Calculated properties

Q: What does DFT (PBEsol) give for K3LiCr2O8 (P-3m1) (remark: without LO-TO splitting)?
A: The highest Γ-point phonon frequency is 986 cm-1.

Q: What does PET-OMat-S (machine-learned potential) give for monoclinic ZrGe₄SiN₈ (C2/m)?
A: The ΔEf is -0.29 eV atom⁻¹.